{"compound": "HgMg3Te4", "space_group": "P-43m", "method": "r2SCANh", "calculated band gap [eV]": 2.1}
{"compound": "SnNb2B", "space_group": "P63/mmc", "method": "DFT (r2SCAN)", "volume [Å³ per atom]": 16}
{"compound": "BiYCaSrO6", "space_group": "P-1", "method": "hybrid DFT (HSE06)", "calculated least direct gap [eV]": 3.97}
{"compound": "CoMo11Si24", "space_group": "P1", "method": "r2SCANh", "density [g/cm³]": 6.29, "energy above competing phases [meV/atom]": 92}
{"compound": "Ti7SiN8", "space_group": "Fm-3m", "method": "DFT (PBEsol)", "density [g/cm³]": 5.41, "energy above competing phases [meV/atom]": 144, "states at Fermi level [per eV per atom]": 0.49}
{"compound": "Hf7AgO16", "space_group": "P1", "method": "DFT (r2SCAN)", "bulk modulus [GPa]": 208}
{"compound": "Y6BiSe4", "space_group": "Cmcm", "method": "r2SCAN+rVV10", "density [g/cm³]": 6.26, "energy above competing phases [meV/atom]": 4, "cohesive energy [eV/atom]": 5.28, "states at Fermi level [per eV per atom]": 0.55}
{"compound": "Pb3InZr5 (10-10) surface", "space_group": "P63/mcm", "method": "DFT (r2SCAN)", "adsorption energy of whole NH3 in r2SCAN [eV]": -1.02}
{"compound": "Mn2LaSr3O8 (100) surface", "space_group": "Amm2", "method": "DFT (r2SCAN)", "surface energy [J/m²]": 1.1}
{"compound": "PdRb6Ge2 (01-12) surface", "space_group": "R-3m", "method": "DFT (PBEsol)", "work function [eV]": 2.0}
{"compound": "Zn2HgTe3 (010) surface", "space_group": "Cc", "method": "the study of adsorption in HSE06 (starting from r2SCAN+rVV10's structures)", "adsorption energy of O by HSE06 [eV]": 2.02, "adsorption energy of S by HSE06 [eV]": 0.65, "adsorption energy of O less that of S by HSE06 [eV]": 1.37}
{"compound": "Zn3Cu2Ba (11-20) surface", "space_group": "P6/mmm", "method": "r2SCAN+rVV10", "surface energy [J/m²]": 0.9}